MACE-MPA-0 (machine-learned potential) predicts that MoW<sub>2</sub>Ni<sub>3</sub>P<sub>3</sub> (Amm2, #38) has a ΔH<sub>f</sub> of -0.45 eV/atom.
r2SCAN+SOC predicts that Rb<sub>2</sub>ZnGe (Cmcm, #63) (remark: doubtful: it includes the strain energy of another functional's geometry) has a ΔH<sub>f</sub> of -0.18 eV/atom.
DFT-LDA gives Nb<sub>2</sub>WRh<sub>3</sub>Al<sub>6</sub> (Cmmm, #65) (remark: doubtful: it includes the strain energy of another functional's geometry) a ΔH<sub>f</sub> of -0.61 eV/atom.
r2SCAN meta-GGA predicts that Zr<sub>2</sub>PtGe (P2<sub>1</sub>/m, #11) has a ΔH<sub>f</sub> of -1.02 eV/atom.
r2SCAN meta-GGA predicts that CuCrS2 (R3m) (remark: doubtful: it includes the strain energy of another functional's geometry) has a ΔH<sub>f</sub> of -0.76 eV/atom.
PET-OMat-S (machine-learned potential) gives ordered Ge<sub>2.5</sub>Si<sub>0.5</sub>C (Pm, #6) a ΔH<sub>f</sub> of 0.50 eV/atom.
HSE06 hybrid DFT predicts that SrPdSi (P213) (remark: doubtful: it includes the strain energy of another functional's geometry) has a ΔH<sub>f</sub> of -0.82 eV/atom.
r2SCAN+SOC predicts that Ru2Rh3Pt4 (C2/m) (remark: doubtful: it includes the strain energy of another functional's geometry) has a ΔH<sub>f</sub> of -0.03 eV/atom.
rev-vdW-DF2 gives Sb<sub>3</sub>Se<sub>4</sub> (C2/m, #12) a ΔH<sub>f</sub> of -0.20 eV/atom.
DFT (PBEsol) predicts that Cd<sub>2</sub>HgS<sub>2</sub>Se (Cmc2<sub>1</sub>, #36) has a ΔH<sub>f</sub> of -0.48 eV/atom.
mBEEF predicts that Ru<sub>9</sub>Zn<sub>7</sub>Sb<sub>8</sub> (Fm-3m, #225) (remark: doubtful: it includes the strain energy of another functional's geometry) has a ΔH<sub>f</sub> of -0.26 eV/atom.
DFT (PBEsol) gives Pd<sub>6</sub>Te<sub>5</sub>S (R32, #155) a ΔH<sub>f</sub> of -0.33 eV/atom.